We ran r²SCAN on a (100)-oriented film of LaPtAuSi2 (thickness ≈ 11 Å, indices referred to the ordered cell, Zn substituted for the outermost Au) and found that its density of states within about 0.2 eV of the Fermi energy is 0.420 states/eV per atom.
When the (100) surface of ZrTi3N4 (I4/mmm) (8.6 Å film) is calculated with HSE, the density of states within about 0.2 eV of the Fermi energy is 0.363 states/eV per atom.
When the (101) surface of Ti2Ni (I4/mmm) (14.2 Å film) is calculated with DFT-LDA, the density of states within about 0.2 eV of the Fermi energy is 1.015 states/eV per atom.
When the (010) surface of SrAuIn (Pnma) (9.5 Å film) is calculated with GGA-PBEsol, the density of states within about 0.2 eV of the Fermi energy is 0.509 states/eV per atom.